Computed values

With r2SCAN meta-GGA, we obtain for a (110) slab of pyrochlore Nb2Cd2O7 a surface energy of 1.2 J/m².

Calculations on a (11-2) slab of Rh7InBa8F40 (P-1) with r2SCAN meta-GGA yield a surface energy of 0.7 J/m².

With r2SCAN meta-GGA, we obtain for the (122) surface of V12Ga3Ge (Pmmm) a work function of 4.0 eV.

With r2SCANh, we obtain for Mg15CdZn8Se16S8 (P1) a formation energy of -1.3 eV per atom.